Formula	System	Method	Remark	Thermochemical threshold energy at 0 K [eV]
the gas-phase dissociative electron attachment e⁻ + CoCp(CO)(CNMe) → CoCp(CNMe)⁻ + CO	CNMe: methyl isocyanide	PBE0-D3(BJ)//ωB97X-D3(BJ)	not checked against measurements; the double hybrid and the other functionals disagree	0.86
gas-phase dissociative electron attachment e⁻ + As(NEtMe)2(OH) → As(NEtMe)2⁻ + OH	-	r2SCAN-D4//ωB97X-D3(BJ)	not checked against measurements	2.73
electron-impact ionization of the gaseous tetrahydrofuran adduct of Pt(CO)2 yielding the THF cation, neutral Pt(CO)2 and 2 electrons	thf: tetrahydrofuran	ωB97M-V//ωB97X-D3(BJ)	not checked against measurements	9.50
gas-phase dissociative electron attachment e⁻ + Nb(SiMe3)F4 → NbF4⁻ + SiMe3	-	PBE0-D3(BJ)//ωB97X-D3(BJ)	not checked against measurements	0.58
gas-phase dissociative electron attachment e⁻ + Pt(OH)(Me-amd) → Pt(Me-amd) + OH⁻	Me-amd: N,N'-dimethylacetamidinato	ωB97M-V//ωB97X-D3(BJ)	not checked against measurements	2.40
gas-phase ion-pair formation e⁻ + Hf(NHMe)(NMe2)3 → Hf(NHMe)(NMe2)2⁺ + NMe2⁻ + e⁻	-	r2SCAN-D4//ωB97X-D3(BJ)	not checked against measurements	8.74
production of PF3⁻ plus CuCl by dissociative attachment of a free electron to vapor-phase CuCl(PF3)	-	CCSD(T)//ωB97X-D3(BJ)	not checked against measurements	2.19
gas-phase dissociative ionization e⁻ + AsMe2(NiPr2) → AsMe2 + NiPr2⁺ (rearranged) + 2 e⁻	-	PBE0-D3(BJ)//ωB97X-D3(BJ)	not checked against measurements	6.89